First-principles data

| crystal | symmetry | case | functional | remark | result |
|---|---|---|---|---|---|
| trigonal LiNbO3 | - | -2% uniaxial strain parallel to [1-100] | r2SCAN+D3(BJ) | - | hole effective mass (harmonic mean over directions) 1.891 m_0 |
| trigonal ScGe2SbSe5 | P3m1 | - | LDA | - | hole effective mass (harmonic mean over directions) 0.689 m_0 |
| tetragonal NaMn2InTe4 | I-42m | +1.5% uniaxial strain parallel to [110] | PBE | doubtful | hole effective mass (harmonic mean over directions) 1.382 m_0 |
| tetragonal TiSiO4 | I41md | - | PBE | - | hole effective mass (harmonic mean over directions) 1.657 m_0 |
| SnGeSb4S8 | C2/m | - | rVV10 | - | hole effective mass (harmonic mean over directions) 0.337 m_0 |
| monoclinic Ga4PAs2Sb | Cm | - | rSCAN | - | hole effective mass (harmonic mean over directions) 0.120 m_0 |
| InGaAl2O6 | R3 | - | PBE | - | hole effective mass (harmonic mean over directions) 1.892 m_0; isotropic shear modulus μ (Hill approximation) 92.02 GPa; Hill Young's modulus EH 237.9 GPa; elastic modulus C11 357.7 GPa; elastic modulus C12 147.6 GPa |
| orthorhombic Sc2YGaN4 | Pmmm | - | WC | - | hole effective mass (harmonic mean over directions) 0.355 m_0 |
| AuCu2I3 | P3m1 | +2.4% uniaxial strain along [11-20] | PBE+D4 | - | hole effective mass (harmonic mean over directions) 0.318 m_0; ΔE vs. the undeformed cell 1.400 meV/atom; stress along the uniaxial loading direction (positive for tension) 0.629 GPa |
| GaB2N2P | P3m1 | - | SCAN | - | hole effective mass (harmonic mean over directions) 0.370 m_0 |
| Bi2InSbS6 | - | nanosheet | PBEsol | - | hole effective mass (harmonic mean over directions) 0.965 m_0 |
| orthorhombic NaY2CuS4 | Cmcm | - | r2SCAN+rVV10 | - | hole effective mass (harmonic mean over directions) 0.735 m_0 |